amorphous InGaZnO4, O vacancy (charge +1; the missing O was bonded to 1 In, 1 Ga and 1 Zn; nearest metals In at 1.9 Å, Zn at 2.1 Å, Ga at 2.3 Å, In at 3.0 Å and In at 3.4 Å); r2SCAN (remark: not checked against measurements; a learned potential made the glass; it may ionize in a larger cell; this form is never the stable one in HSE06); standard deviation of the whole ESR pattern from In, Ga and H hyperfine splittings 352.9 mT; standard deviation of the whole ESR pattern from In, Ga and H hyperfine splittings (without the nucleus that adds most) 25.6 mT; participation ratio of the spin (as a share of a cell of about 170 atoms) 0.063